{"compound": "Be- and O-doped GaAs (N_Be = 10^19 cm⁻³, N_O = 10^17.5 cm⁻³, T_growth = 875 °C, anion share = 0.5)", "method": "VASP (PBEsol with hybrid band edges)", "log₁₀(p/cm⁻³)": 18.99, "acceptor level measured from the valence-band edge [eV]": 0.0202, "chemical-potential supersaturation [eV]": 1.42}
{"compound": "BaGeHIn(0001) surface", "space_group": "P3m1, No. 156", "method": "r²SCAN+rVV10", "surface energy σ [J m-2]": 0.4}
{"compound": "Si impurity in Al36Ga10B2N48 strained by +1%", "method": "HSE (32% exact exchange)", "ΔE vs. unstrained binaries [meV per cation]": 75}
{"compound": "Ba2GePd3(10-11) surface", "space_group": "R-3m, No. 166", "method": "DFT-r2SCAN", "surface energy σ [J m-2]": 0.2}
{"compound": "CaF6SrZn", "space_group": "Cmcm, No. 63", "method": "DFT-r2SCAN", "calculated smallest direct gap [eV]": 5.13}
{"compound": "Ce3Co2Ge2", "space_group": "Immm", "method": "DFT-r2SCAN", "calculated density [g cm⁻³]": 7.72, "E_hull (compound itself excluded from the hull) [meV per atom]": 92, "cohesive energy [eV/atom]": 4.68, "Fermi-level density of states [per eV per atom]": 0.89}
{"compound": "LaRuSi", "space_group": "P4/nmm, No. 129", "method": "DFT-r2SCAN", "calculated density [g cm⁻³]": 6.86, "E_hull (compound itself excluded from the hull) [meV per atom]": -32, "cohesive energy [eV/atom]": 5.81, "Fermi-level density of states [per eV per atom]": 0.73}
{"compound": "Na2Ti3O7 (disodium trititanate)", "space_group": "P2_1/m, No. 11", "method": "PET-MAD corrected by r²SCAN, by classical dynamics", "activation energy of sodium self-diffusion with 2% vacancies on the sodium sublattice from molecular dynamics with a DFT-corrected interatomic potential [eV]": 1.03}